Computed values

formula  case  method  Bader net atomic charge of the reacting C at the saddle point [e]  Bader net atomic charge of the reacting N at the saddle point [e]  Bader net atomic charge of the reacting H at the saddle point [e]
clean Cu(111) surface  reaction C4H10N* → C4H9N + H* at a full inhibitor layer of butylamine (bound by BuNH2 → C4H10N* + ½ H2; 6.1 per nm²), 1.48 nm² of surface per supercell  r²SCAN+rVV10  0.53  -1.19  -0.23